MnCo7 (Fm-3m), neutral Co-on-Mn antisite, 32-atom cell | DFT-PBEsol | density of states within about 0.4 eV of the Fermi level 1.373 states/eV per atom | spin polarisation near the Fermi level -23.63 % | net spin moment of the cell 49.69 μB | largest spin moment on one atom 2.013 μB
MgTiZn2, (110) film, ≈9-Å-thick layer | DFT-PBEsol | work function 4.42 eV